Calculated properties

r2SCAN+rVV10 predicts that Sr6Ru3O14 (P3) has a density of 5.04 g/cm³, an E_hull (compound itself excluded from the hull) of 111 meV atom⁻¹ and an E_coh per atom of 5.32 eV atom⁻¹.